Simulation summary

crystal	symmetry	case	method	remark	result
SrPbNb$_{4}$O$_{12}$	P2/m, #10	-	r2SCAN	-	m$_{e}$* 0.86 mₑ
BaCrV$_{2}$O$_{8}$	P$\bar{3}$m1, #164	-	PBEsol	-	D(E) averaged from about 0.4 eV below to about 0.4 eV above E$_{F}$ 0.273 states/eV per atom; spin polarization near E$_{F}$ 99.92 %; largest atomic spin magnetic moment 1.755 μ_B
ZrNbTi$_{2}$V$_{2}$Ru$_{2}$	P$\bar{4}$m2, #115	-	HSEsol	-	theoretical energy band gap 0.00 eV
1T-TiSeS	P3m1, #156	-	LDA	-	D(E) averaged from about 0.2 eV below to about 0.2 eV above E$_{F}$ 0.292 states/eV per atom; average electron speed at the Fermi level 3.877 10⁵ m/s
Pb$_{3}$ZrTi$_{2}$O$_{9}$	P4/mmm, #123	pressurized to 1.5 GPa	LDA	-	theoretical lowest direct bandgap 1.582 eV
Sc$_{2}$InTe	R$\bar{3}$m, #166	-	PBEsol+SOC	doubtful: it includes the strain energy of another functional's geometry	E$_{form}$ -0.72 eV/atom
ordered Hf$_{1.5}$Zr$_{0.5}$C	R$\bar{3}$m, #166	-	PET-MAD-S 1.6 (machine-learned potential)	-	C44 36.68 GPa; Poisson's ratio (Voigt–Reuss–Hill average) 0.243; polycrystalline longitudinal elastic wave velocity v$_{l}$ 4.234 km/s; aggregate shear-wave velocity V$_{S}$ 2.467 km/s; Debye temperature from elastic wave velocities 319.1 K
Mn$_{6}$CoNi	P$\bar{6}$m2, #187	-	rev-vdW-DF2	-	D(E) averaged from about 0.2 eV below to about 0.2 eV above E$_{F}$ 1.285 states/eV per atom; spin polarization near E$_{F}$ 1.07 %; largest atomic spin magnetic moment 0.085 μ_B